alpha-aluminium oxide, C at the Al position next to La at the Al position (C(Al)–La(Al)), charge -2, spin 1/2, about C1 symmetry, nucleus: O with 3 Al at 1.77 to 1.83 Å, 2.43 Å from the atom with the most spin | r²SCAN on HSE06 geometries | ¹⁷O quadrupolar coupling constant CQ: 3.41 MHz | integrated spin magnetization in the atom's Voronoi volume: 0.060 electrons
monoclinic zirconium oxide (P2₁/c), N at the O position next to N at the O position (N(O)–N(O)), charge -1, spin 1/2, on the O site with 4 Zr at a mean 2.21 Å and the O site with 4 Zr at a mean 2.21 Å, about Ci symmetry, nucleus: O with 3 Zr at 2.05 to 2.17 Å, 3.01 Å from the atom with the most spin, mean of 2 alike | r²SCAN on HSE06 geometries (remark: this charge is never the stable one) | ¹⁷O quadrupolar coupling constant CQ: -0.52 MHz | integrated spin magnetization in the atom's Voronoi volume: 0.013 electrons